With optB86b-vdW, we obtain for rhombohedral In3Ga3WO12 (R3, #146) a harmonic average of the effective mass of holes over crystal directions of 4.488 m_0.

With GGA-PBE, we obtain for orthorhombic MgCd2HgSe4 (Pmm2, #25) (-3% uniaxial strain along [010]) (remark: doubtful) a harmonic average of the effective mass of holes over crystal directions of 0.166 m_0.

With PBE+D3(BJ), we obtain for monoclinic hafnium trisulfide (P2_1/m, #11) (+1.5% biaxial strain in the (001) plane) (remark: doubtful) a harmonic average of the effective mass of holes over crystal directions of 0.829 m_0.

With r²SCAN, we obtain for orthorhombic SnSiO4 (Cmmm, #65) (at 6 GPa) a harmonic average of the effective mass of holes over crystal directions of 1.340 m_0.